{"compound": "bare RuAl(110)", "system": "C atom (bonded to H and 2 C, and to Ru and Al of the surface) of intact adsorbed CoCp2, coverage 1.00 per nm²", "method": "RPBE ΔSCF on r2SCAN+rVV10 geometries", "remark": "not checked against measurements; partly dissociated, with a bond stretched by over 18%; may be in another magnetic state; at best metastable, as a reacted form is lower", "core-level C 1s binding-energy shift (relative to C bonded to 4 H in gaseous CH4, after adding the adsorbate-free surface's work function) [eV]": -2.15}
{"compound": "bare Al(111)", "system": "C atom (bonded to 2 H, O and C; one of 4 alike) of intact adsorbed Si(OEt)4, coverage 0.91 per nm²", "method": "r2SCAN ΔSCF on r2SCAN+rVV10 geometries", "remark": "not checked against measurements; the hole is probably overscreened in this small cell", "core-level C 1s binding-energy shift (relative to C bonded to 2 H, O and C in gaseous Si(OEt)4, after adding the adsorbate-free surface's work function) [eV]": -0.33, "final-state (screening) part of the C 1s shift (relative to C bonded to 2 H, O and C in gaseous Si(OEt)4, after adding the adsorbate-free surface's work function) [eV]": -1.71}
{"compound": "bare 4H-SiC(11-20)", "system": "C atom (in C2H5Zn; bonded to 3 H and C) of reacted ZnEt2 (split into C2H5Zn (on C and Si) and C2H5 (on Si)), coverage 0.93 per nm²", "method": "PBEsol ΔSCF on r2SCAN+rVV10 geometries", "remark": "not checked against measurements; other products may be lower", "core-level C 1s binding-energy shift (relative to C bonded to 3 H and C in gaseous ZnEt2) [eV]": -0.22}
{"compound": "amorphous HfO2 surface with F at an areal density of 6.7 atoms/nm²", "system": "C atom (bonded to 3 H and Si; one of 3 alike) of intact adsorbed SiMe3Cl, coverage 0.84 per nm²", "method": "r2SCAN ΔSCF on r2SCAN+rVV10 geometries", "remark": "not checked against measurements; one small patch, and a learned potential made the glass; the surface is metastable, as it has a lower form", "core-level C 1s binding-energy shift (relative to C bonded to 3 H and Si in gaseous SiMe3Cl) [eV]": 0.31, "initial-state part of the C 1s shift (relative to C bonded to 3 H and Si in gaseous SiMe3Cl) [eV]": 1.10, "final-state (screening) part of the C 1s shift (relative to C bonded to 3 H and Si in gaseous SiMe3Cl) [eV]": -0.79}
{"compound": "cubic diamond (carbon)", "system": "substitutional vanadium impurity, charge +1, atom: C with 3 C at 1.54 Å and 1 V at 2.07 Å, 2.1 Å from the defect", "method": "r2SCAN ΔSCF", "remark": "such values missed their lab check; one k-point can split like atoms by about 0.3 eV", "core-level C 1s binding-energy shift (relative to the perfect crystal) [eV]": -0.65, "initial-state part of the C 1s shift (relative to the perfect crystal) [eV]": -0.25, "final-state (screening) part of the C 1s shift (relative to the perfect crystal) [eV]": -0.40}
{"compound": "bare hexagonal La2O3(0001)", "system": "C atom (bonded to H, 2 C and Hf; one of 5 alike) of intact adsorbed HfCp(NMe2)3, coverage 0.83 per nm²", "method": "PBEsol ΔSCF on r2SCAN+rVV10 geometries", "remark": "not checked against measurements; a little less sure, as it converged slowly", "core-level C 1s binding-energy shift (relative to C bonded to H, 2 C and Hf in gaseous HfCp(NMe2)3) [eV]": -1.00}
{"compound": "α-cristobalite SiO2(101) with 4.9 Q³ silanols/nm²", "system": "C atom (in C4H11O2Si; bonded to 3 H and O) of the adsorbed product of the step O-Si(nPr)(OMe)2* + H2O → O-Si(nPr)(OH)(OMe)* + MeOH (earlier: Si(nPr)(OMe)3 binds at O-H and loses OMe as MeOH), coverage 0.61 per nm²", "method": "r2SCAN ΔSCF on r2SCAN+rVV10 geometries", "remark": "not checked against measurements; the product may have lower forms", "core-level C 1s binding-energy shift (relative to C bonded to 3 H and O in gaseous Si(nPr)(OMe)3, a mean over 3 such atoms) [eV]": -0.08, "initial-state part of the C 1s shift (relative to C bonded to 3 H and O in gaseous Si(nPr)(OMe)3, a mean over 3 such atoms) [eV]": 0.60, "final-state (screening) part of the C 1s shift (relative to C bonded to 3 H and O in gaseous Si(nPr)(OMe)3, a mean over 3 such atoms) [eV]": -0.68}
{"compound": "bare Pt(111)", "system": "C atom (bonded to 3 H and N; one of 4 alike) of intact adsorbed SiMe2(NMe2)2, coverage 0.94 per nm²", "method": "PBEsol ΔSCF on r2SCAN+rVV10 geometries", "remark": "not checked against measurements", "core-level C 1s binding-energy shift (relative to C bonded to 3 H and N in gaseous SiMe2(NMe2)2, after adding the adsorbate-free surface's work function) [eV]": 0.11}
{"compound": "bare GaN (10-10) substrate", "system": "C atom (bonded to 2 F and C, and to N of the surface; one of 2 alike) of intact adsorbed hexafluorobutadiene, coverage 1.01 per nm²", "method": "PBEsol ΔSCF on r2SCAN+rVV10 geometries", "remark": "not checked against measurements", "core-level C 1s binding-energy shift (relative to C bonded to 2 F and C in gaseous C4F6) [eV]": -1.52}
{"compound": "bare Rh(111)", "system": "C atom (in C6H18HfN3; bonded to 3 H and N; C-N 1.47 Å; one of 5 alike) of the adsorbed product of the step Hf(NMe2)4 → Hf(NMe2)3* + NMe2*, coverage 1.01 per nm²", "method": "PBEsol ΔSCF on r2SCAN+rVV10 geometries", "remark": "not checked against measurements; the product may have lower forms", "core-level C 1s binding-energy shift (relative to C bonded to 3 H and N in gaseous Hf(NMe2)4, a mean over 8 such atoms, after adding the adsorbate-free surface's work function) [eV]": -0.36}
{"compound": "bare (111) surface of cubic bixbyite Y2O3", "system": "C atom (in C5H7O2; bonded to 3 H and C; one of 2 alike) of reacted acetylacetone (enol) (split into C5H7O2 (on Y) and H (on O)), coverage 0.52 per nm²", "method": "HSE06 ΔSCF on r2SCAN+rVV10 geometries", "remark": "not checked against measurements; other products may be lower", "core-level C 1s binding-energy shift (relative to C bonded to 3 H and C in gaseous Hacac, a mean over 2 such atoms) [eV]": -0.63}
{"compound": "gaseous hexafluoroethane (C2F6)", "system": "C atom (bonded to 3 F and C; one of 2 alike), isolated molecule", "method": "CCSD(T) with a fixed core hole on r2SCAN+rVV10 geometries", "core-level C 1s binding-energy shift (relative to C bonded to 4 H in gaseous CH4) [eV]": 8.99}
{"compound": "α-Al2O3 (0001) (hydroxylated, bridging OH: 15.3 nm⁻²)", "system": "C atom (in C12H29N3Ta; bonded to N and 3 C) of the adsorbed product of the step O-H* + Ta(NtBu)(NEt2)3 → O-Ta(NtBu)(NEt2)2* + HNEt2, coverage 0.73 per nm²", "method": "HSE06 ΔSCF on r2SCAN+rVV10 geometries", "remark": "not checked against measurements; the product may have lower forms", "core-level C 1s binding-energy shift (relative to C bonded to N and 3 C in gaseous Ta(NtBu)(NEt2)3) [eV]": -1.08}
{"compound": "bare In0.5Ga0.5As (110) substrate", "system": "C atom (bonded to O, and to Ga of the surface) of intact adsorbed CO, coverage 0.69 per nm²", "method": "HSE06 ΔSCF on r2SCAN+rVV10 geometries", "remark": "not checked against measurements; the alloy is an ordered stand-in; less sure, as electrons probably drifted into a level that the hole pulls down", "core-level C 1s binding-energy shift (relative to C bonded to O in gaseous CO) [eV]": -3.75}
{"compound": "Si(100)-(2×1) with the dangling bond of every dimer atom saturated by one H", "system": "C atom (in C8H18N2Ni; bonded to 2 N and C) of the adsorbed product of the step Si-H* + Ni(iPr-amd)2 → Si-Ni(iPr-amd)* + HiPr-amd (iPr-amd = N,N'-diisopropylacetamidinato), coverage 0.85 per nm²", "method": "PBEsol ΔSCF on r2SCAN+rVV10 geometries", "remark": "not checked against measurements; the product may have lower forms; less sure, as electrons probably drifted into a level that the hole pulls down", "core-level C 1s binding-energy shift (relative to C bonded to 4 H in gaseous CH4) [eV]": 0.29}
{"compound": "fluorinated wurtzite ZnO(10-10), with 11.9 F per nm²", "system": "C atom (bonded to H, O and 2 C) of intact adsorbed iPrOH, coverage 0.75 per nm²", "method": "PBEsol ΔSCF on r2SCAN+rVV10 geometries", "remark": "not checked against measurements; the surface is metastable, as it has a lower form; a bond of the surface opens", "core-level C 1s binding-energy shift (relative to C bonded to H, O and 2 C in gaseous iPrOH) [eV]": 0.82}
{"compound": "monoclinic HfO2(001) between Ti3AlC(001) electrodes", "system": "C atom (bonded to 5 Ti at 2.00 to 2.11 Å; 2.0 Å from the defect's centre; 2.2 Å into the electrode from the electrode's other outer plane) at a Ti vacancy (4.1 Å into the electrode from the electrode's outer plane) in a stack", "method": "PBEsol ΔSCF on r2SCAN geometries", "remark": "atoms' shifts narrowly missed their lab check; one small model of the interface; the stack's own moments are left out", "core-level C 1s binding-energy shift (relative to the same atom without the defect) [eV]": -0.37, "initial-state part of the C 1s shift (relative to the same atom without the defect) [eV]": -0.23, "final-state (screening) part of the C 1s shift (relative to the same atom without the defect) [eV]": -0.14}
{"compound": "nitrided SiO2 film on the polar 4H-SiC surfaces", "system": "C atom (bonded to 4 Si at 1.87 to 1.90 Å; 2.4 Å from the defect's centre; 3.3 Å into the 4H-SiC from the interface at the C face (000-1) of 4H-SiC) at interstitial H (charge 0; spin moment 1 μB; 2.1 Å into the 4H-SiC from the interface at the C face (000-1) of 4H-SiC) in a stack", "method": "r2SCAN ΔSCF on HSE06 geometries", "remark": "atoms' shifts narrowly missed their lab check; one small model of the interface; the mean of any spin-split line", "core-level C 1s binding-energy shift (relative to the mean line inside the 4H-SiC without the defect) [eV]": 0.07}
{"compound": "hydroxylated (111) surface of MgO with a bridging OH coverage of 13.1 nm⁻²", "system": "C atom (in C5H5MgO3; bonded to H and 2 C; C-C 1.36 to 1.50 Å) of the adsorbed product of the step O-Mg(C5H5)* + O3 → O-Mg(C5H5O3)* (earlier: MgCp2 binds at O-H and loses Cp as CpH), coverage 1.09 per nm²", "method": "r2SCAN ΔSCF on r2SCAN+rVV10 geometries", "remark": "not checked against measurements; the product may have lower forms", "core-level C 1s binding-energy shift (relative to C bonded to H, 2 C and Mg in gaseous MgCp2) [eV]": -3.08, "initial-state part of the C 1s shift (relative to C bonded to H, 2 C and Mg in gaseous MgCp2) [eV]": -2.10, "final-state (screening) part of the C 1s shift (relative to C bonded to H, 2 C and Mg in gaseous MgCp2) [eV]": -0.98}
{"compound": "bare TiN (100) substrate", "system": "C atom (in C3H9Si; bonded to 3 H and Si; one of 3 alike) of the adsorbed product of the step SiMe3(NHSiMe3) → SiMe3* + NHSiMe3*, coverage 0.86 per nm²", "method": "RPBE ΔSCF on r2SCAN+rVV10 geometries", "remark": "not checked against measurements; the program warned about the relaxation's electronic state; the product may have lower forms; the hole is probably overscreened in this small cell", "core-level C 1s binding-energy shift (relative to C bonded to 3 H and Si in gaseous SiMe3(NHSiMe3), after adding the adsorbate-free surface's work function) [eV]": -1.63}
{"compound": "Si0.5Ge0.5(100), with OH on each dimer's Si and H on its Ge, on alternate sides of the row", "system": "C atom (in C8H25N4Zr; bonded to 3 H and N; one of 8 alike) of reacted Zr(NMe2)4 (turned into C8H25N4Zr (with H from the slab, on O)), coverage 0.82 per nm²", "method": "PBEsol ΔSCF on r2SCAN+rVV10 geometries", "remark": "not checked against measurements; one random arrangement of the alloy; other products may be lower", "core-level C 1s binding-energy shift (relative to C bonded to 3 H and N in gaseous Zr(NMe2)4, a mean over 8 such atoms) [eV]": -0.62}
{"compound": "H_fcc/Ru(0001) at θ_H = 1", "system": "C atom (bonded to F, and to 3 Ru of the surface) of intact adsorbed CF, coverage 0.99 per nm²", "method": "PBEsol ΔSCF on r2SCAN+rVV10 geometries", "remark": "not checked against measurements; at best metastable, as a reacted form is lower; a bond of the surface opens", "core-level C 1s binding-energy shift (relative to C bonded to 4 H in gaseous CH4, after adding the adsorbate-free surface's work function) [eV]": -0.58}
{"compound": "(001)-oriented monoclinic ZrO2 after surface hydroxylation (7.5 × 10¹⁴ OH/cm² in bridging sites)", "system": "C atom (in C6H16HfN2; bonded to 2 H, N and C; one of 2 alike) of the adsorbed product of the step O-H* + O-Hf(NEtMe)3* → (O)2Hf(NEtMe)2* + HNEtMe (earlier: Hf(NEtMe)4 binds at O-H and loses NEtMe as HNEtMe), coverage 0.93 per nm²", "method": "PBEsol ΔSCF on r2SCAN+rVV10 geometries", "remark": "not checked against measurements; the product may have lower forms", "core-level C 1s binding-energy shift (relative to C bonded to 2 H, N and C in gaseous Hf(NEtMe)4) [eV]": -0.53}
{"compound": "bare (010) β-Ga2O3", "system": "C atom (bonded to O and 2 C, and to O of the surface) of intact adsorbed hexafluoroacetylacetone (enol), coverage 0.73 per nm²", "method": "HSE06 ΔSCF on r2SCAN+rVV10 geometries", "remark": "not checked against measurements; the surface is metastable, as it has a lower form; at best metastable, as a reacted form is lower; a bond of the surface opens", "core-level C 1s binding-energy shift (relative to C bonded to O and 2 C in gaseous Hhfac, 1.23, 1.43 and 1.54 Å from its heavy neighbours) [eV]": -0.01}
{"compound": "bare C54-TiSi2(001)", "system": "C atom (in CH3O; bonded to 3 H and O) of reacted SiMe3(OMe) (split into C3H9Si (on Si and Ti) and CH3O (on Ti)), coverage 0.64 per nm²", "method": "RPBE ΔSCF on r2SCAN+rVV10 geometries", "remark": "not checked against measurements; the thin slab distorts; the surface is metastable, as it has a lower form; other products may be lower", "core-level C 1s binding-energy shift (relative to C bonded to 3 H and O in gaseous SiMe3(OMe), after adding the adsorbate-free surface's work function) [eV]": -1.82}
{"compound": "clean Ta(110)", "system": "C atom (bonded to 3 H and N; one of 4 alike) of intact adsorbed SiMe2(NMe2)2, coverage 0.81 per nm²", "method": "RPBE ΔSCF on r2SCAN+rVV10 geometries", "remark": "not checked against measurements; at best metastable, as a reacted form is lower", "core-level C 1s binding-energy shift (relative to C bonded to 3 H and N in gaseous SiMe2(NMe2)2, after adding the adsorbate-free surface's work function) [eV]": -0.30}
{"compound": "hydroxylated bixbyite In2O3(111), with 3.4 bridging OH per nm²", "system": "C atom (in C2H3O2; bonded to 3 H and C) of the adsorbed product of the step OH* + AcOH → OAc* + H2O, coverage 0.56 per nm²", "method": "HSE06 ΔSCF on r2SCAN+rVV10 geometries", "remark": "not checked against measurements; the product may have lower forms", "core-level C 1s binding-energy shift (relative to C bonded to 3 H and C in gaseous AcOH) [eV]": -1.71}
{"compound": "clean Cu(111)", "system": "C atom (bonded to 2 H and 2 C; one of 2 alike) of intact adsorbed BuPO3H2, coverage 0.67 per nm²", "method": "RPBE ΔSCF on r2SCAN+rVV10 geometries", "remark": "not checked against measurements", "core-level C 1s binding-energy shift (relative to C bonded to 2 H and 2 C in gaseous BuPO3H2, a mean over 2 such atoms, after adding the adsorbate-free surface's work function) [eV]": -1.33}
{"compound": "W(110)-(2×1)-O (θ = 1/2, 3-fold hollow sites)", "system": "C atom (in C2H5; bonded to 2 H and C, and to 2 W of the surface) of the adsorbed product of the step ZnEt2 → ZnEt* + Et*, coverage 0.88 per nm²", "method": "r2SCAN ΔSCF on r2SCAN+rVV10 geometries", "remark": "not checked against measurements; the product may have lower forms", "core-level C 1s binding-energy shift (relative to C bonded to 3 H and C in gaseous ZnEt2, after adding the adsorbate-free surface's work function) [eV]": -1.60, "initial-state part of the C 1s shift (relative to C bonded to 3 H and C in gaseous ZnEt2, after adding the adsorbate-free surface's work function) [eV]": 1.70, "final-state (screening) part of the C 1s shift (relative to C bonded to 3 H and C in gaseous ZnEt2, after adding the adsorbate-free surface's work function) [eV]": -3.30}
{"compound": "β-Si3N4 (0001) facet functionalized with OH at 6.0/nm² and NH at 6.0/nm²", "system": "C atom (bonded to 3 H and C; one of 2 alike) of intact adsorbed AlMe2(OiPr), coverage 0.67 per nm²", "method": "PBEsol ΔSCF on r2SCAN+rVV10 geometries", "remark": "not checked against measurements; the surface is metastable, as it has a lower form", "core-level C 1s binding-energy shift (relative to C bonded to 3 H and C in gaseous AlMe2(OiPr)) [eV]": -0.36}
{"compound": "bare zinc-blende ZnS(110)", "system": "C atom (bonded to 3 H and C) of intact adsorbed EtOH, coverage 0.82 per nm²", "method": "r2SCAN ΔSCF on r2SCAN+rVV10 geometries", "remark": "not checked against measurements", "core-level C 1s binding-energy shift (relative to C bonded to 3 H and C in gaseous EtOH) [eV]": -0.09, "initial-state part of the C 1s shift (relative to C bonded to 3 H and C in gaseous EtOH) [eV]": 1.08, "final-state (screening) part of the C 1s shift (relative to C bonded to 3 H and C in gaseous EtOH) [eV]": -1.17}
{"compound": "bare AlN(10-10)", "system": "C atom (in C4F3; bonded to 2 C, and to N of the surface) of reacted hexafluorobutadiene (split into 3 × F (on Al) and C4F3 (on Al and N)), coverage 1.08 per nm²", "method": "HSE06 ΔSCF on r2SCAN+rVV10 geometries", "remark": "not checked against measurements; other products may be lower; less sure, as electrons probably drifted into a level that the hole pulls down", "core-level C 1s binding-energy shift (relative to C bonded to 2 C and F in gaseous C4F6) [eV]": -2.70}